First-principles data

With GGA-PBEsol, we obtain for Si3Sn2C in P321 an electron effective mass of 0.48 m₀. Calculations on YSc2InN4 in C2/m with GGA-PBEsol yield an a of 10.85 Å, a b-axis length of 3.277 Å, a c of 5.621 Å, a density of 5.891 g/cm3, an avg. NN distance r_NN of 2.272 Å and an angle between the a and c axes of the conventional cell of 99.49 °. Calculations on the (010) facet of TiVSi4 (titanium vanadium silicide) in Amm2 (7.0 Å thick layer) with GGA-PBE yield an electron work function of 4.50 eV. With GGA-PBE, we obtain for the (001) surface of Fe2TeO6 in P42/mnm (17.9 Å film) (remark: not the ground state) a net magnetic moment μ of 0.89 μ_B/atom. Calculations on Cd3Na2S3Se in R3m with GGA-PBEsol yield an enthalpy of formation of -0.69 eV atom⁻¹. With r²SCAN, we obtain for the (110) surface of Mo5As4 in I4/m (13.5 Å film) a calculated bandgap of 0.00 eV. Calculations on Ca2TiMn2O8 (calcium titanium manganese oxide) in C2/m with HSE yield a calculated bandgap of 3.61 eV. With HSE06@PBE, we obtain for a tellurium dopant on an iodine site (Te_{I}) in PbFCl-type BaFI (site fraction 1/8) a calculated largest gap near E_F of 3.063 eV, a calculated highest occupied to lowest unoccupied eigenvalue gap of 1.121 eV, a total spin magnetic moment of the cell of 1 μ_B and a largest single-site spin moment (m_max) of 0.331 μ_B. With GGA-PBEsol, we obtain for SrCuP (strontium copper phosphide) in P6_3/mmc a D(E) averaged from about 0.4 eV below to about 0.4 eV above E_F of 0.156 states/eV per atom. Calculations on Nd2CuO4 (neodymium copper oxide) in I4/mmm with SevenNet-l3i5 (machine-learned potential) yield an enthalpy of formation of -2.58 eV atom⁻¹. Calculations on the (010) facet of ordered Zr0.5Ti0.5Si in Pmc2_1 (10.3 Å thick layer) with GGA-PBE yield a D(E) averaged from about 0.2 eV below to about 0.2 eV above E_F of 0.724 states/eV per atom. Calculations on the neutral lead vacancy (V_{Pb}) (site 1 of 2) in GeMgN4Pb2 in I-4 (32-atom supercell) with GGA-PBE yield a D(E) averaged from about 0.4 eV below to about 0.4 eV above E_F of 0.206 states/eV per atom. Calculations on a neutral germanium-on-silicon antisite defect (Ge_{Si}) (site 2 of 2) in ordered Ge0.25Si0.75O2 in C2/m (36 atoms per supercell, pure elements as reference) with PBE+D3(BJ) (remark: doubtful: it includes the strain energy of another functional's geometry) yield a formation energy E_f of 3.42 eV. Calculations on V2MnFe in P4/mmm with GGA-PBEsol yield an enthalpy of formation of -0.25 eV atom⁻¹. Calculations on the neutral germanium vacancy (V_{Ge}) (site 4 of 9) in ordered Ge0.9Si0.1 in Cm (30-atom supercell) with r²SCAN yield a calculated highest occupied to lowest unoccupied eigenvalue gap of 0.000 eV. Calculations on AsGa3P2 in Cm with GGA-PBEsol yield a calculated largest gap near E_F of 0.970 eV and a calculated highest occupied to lowest unoccupied eigenvalue gap of 0.970 eV. Calculations on a 2D sheet of BiSbTe3 in Cm (1 ML) with r2SCAN+D4 yield a calculated bandgap of 1.09 eV. Calculations on the (11-20) facet of SrAlGe (strontium aluminum germanide) in P-6m2 (6.4 Å thick layer) with r²SCAN yield a surface formation energy of 0.89 J m⁻². With rSCAN, we obtain for the (010) facet of ordered Sn0.25Si0.75 in Fmm2 (H-terminated 14.5 Å slab) a VBM depth below vacuum of 4.55 eV. With GGA-PBEsol, we obtain for the neutral oxygen vacancy (V_{O}) in ordered Hf0.5Zr0.5O2 in I4_1/a (24 atoms per supercell, pure elements as reference) a formation energy E_f of 6.08 eV. With rVV10, we obtain for a 2D sheet of CrH2O2 in Cmc2_1 (1 ML) (remark: not the ground state) an EA of 2.62 eV. Calculations on the (110) facet of Cs2F6Ge in Fm-3m (9.7 Å thick layer) with GGA-PBEsol yield an EA of 2.15 eV. With GGA-PBE, we obtain for the (11-20) facet of wurtzite BN (3.8 Å thick layer) a VBM depth below vacuum of 6.08 eV. Calculations on a phosphorus dopant on a nitrogen site (P_{N}) (site 3 of 3) in ordered Zr0.4Ti0.6N in R-3m (P doping level: 20%) with SCAN yield a D(E) averaged from about 0.4 eV below to about 0.4 eV above E_F of 0.425 states/eV per atom. With r²SCAN, we obtain for HfZr3Sn4S16 (hafnium zirconium tin sulfide) in P2/m a harmonic mean of the directional hole effective masses of 0.732 m₀ and an energy of mixing ΔE_mix (reference states: ZrSnS4 and HfSnS4, both in space group Imma) of 0.120 meV/atom. With GGA-PBEsol, we obtain for a slab cut parallel to the (111) plane of Ag (t ≈ 7 Å, outermost Ag atoms replaced with Co) a largest single-site spin moment (m_max) of 2.050 μ_B. With SevenNet-0 (machine-learned potential), we obtain for a hydrogen dopant on an oxygen site (H_{O}) (site 3 of 5) in GeIn2O7Si in Cm (site fraction 1/21) a ΔE_sub of 3.55 eV. Calculations on the (11-20) facet of Ga2Te3 (gallium telluride) in R-3m (4.1 Å thick layer) with RPBE yield a VBM depth below vacuum of 4.97 eV. Calculations on Sn substituting for Al in Al2Cu in P-3m1 (1 in 18) with GGA-PBE (remark: doubtful: it includes the strain energy of another functional's geometry) yield a ΔE_sub of 0.88 eV. Calculations on the Mo-Au compound MoAu in R-3m with MACE-MPA-0 (machine-learned potential) yield a V/N of 17.1 Å³/atom. With LDA, we obtain for wolframite-type O4ScTa in P2/c an a of 4.773 Å, a b-axis length of 5.624 Å, a c of 5.064 Å, a density of 7.084 g/cm3, an avg. NN distance r_NN of 1.945 Å and an angle between the a and c axes of the conventional cell of 91.34 °. Calculations on the (110) facet of tetragonal S2Si (9.7 Å thick layer) with GGA-PBEsol yield an avg. NN distance r_NN of 2.085 Å, a film thickness t from the outermost nuclear positions of 9.335 Å and a shortest interatomic distance d_min of 1.947 Å.